{"compound": "a Si dangling bond (backed by three O) near the interface of SiO2 on the polar faces of 4H-SiC", "system": "4.6 Å into the amorphous SiO2 from interface 1, the Si face, (0001), of 4H-SiC against SiO2, total charge 0, reaction: Si-H + H2S → Si-SH + H2", "method": "r2SCAN + harmonic transition-state theory", "remark": "one path at one site in one model; an end point may not be fully relaxed; only H's modes are counted; no tunnelling; not checked against measurements", "forward-rate isotope ratio, H over D, at T = 125 °C": 2.8, "forward-rate isotope ratio, H over D, at T = 400 °C": 2.0}